NpSi2 (I41/amd): calculated and measured properties

Density: calculated: PBEsol 9.22 g/cm³; r²SCAN 8.55 g/cm³ | measured: 9.08 g/cm³ (X-ray); 9.03 g/cm³ (tetragonal, C_c (ThSi2 type), calculated from lattice constants, X-ray); 9.027 g/cm³ (X-ray)